{"formula": "MoO2(acac)2 adsorbed on Mo(111)", "case": "acac: acetylacetonate", "xc": "rev-vdW-DF2", "remark": "some starts fell apart, so it may be short-lived", "shortest Mo_ads–Mo_surf distance [Å]": 2.72, "shortest adsorbate-to-substrate C–Mo bond distance [Å]": 2.31, "shortest adsorbate-to-substrate H–Mo bond distance [Å]": 2.09, "shortest adsorbate-to-substrate O–Mo bond distance [Å]": 1.85, "max. C-H bond length (adsorbate) [Å]": 1.16, "r_max(C–C), adsorbate-internal bonds [Å]": 1.51}